Simulation summary

formula	symmetry	theory	remark	onset of direct absorption at 1 per μm [eV]	calculated onset above band gap [eV]	onset of direct absorption at 10 per μm [eV]	direct absorption at 589 nm [per μm]	efficiency of an ideal solar cell 0.5 μm thick by direct absorption [%]
C12H8N6O2S	C2/c	r²SCAN+rVV10 shifted to the HSE06 gap	-	3.97	0.10	4.03	0.00	0.0
sodium promethium yttrium selenide Na3Pm2YSe6	C2/m	r²SCAN+rVV10 shifted to the HSE06 gap	4f levels left out	3.41	0.84	3.49	0.00	1.4
RbCd(CO3)F	P-6c2	r²SCAN shifted to the HSE06 gap	-	5.79	0.79	6.58	0.00	0.0
GeO5Sr3	I4/mcm	r²SCAN shifted to the HSE06 gap	-	4.68	0.27	6.51	0.00	0.0
sodium barium chromium fluoride Na2Ba3Cr4F20	P21/c	r²SCAN+U shifted to the HSE06 gap	-	5.66	0.19	8.21	0.00	0.0
C2H2O4·2H2O	P21/c	r²SCAN+rVV10 shifted to the HSE06 gap	-	5.69	0.26	6.48	0.00	0.0
Mg3FeSi2O8	Pmc21	r²SCAN+U shifted to the HSE06 gap	-	5.40	1.67	6.76	0.00	0.0
C14H15ClO2S	P-1	r²SCAN+rVV10 shifted to the HSE06 gap	-	4.47	0.14	4.56	0.00	0.0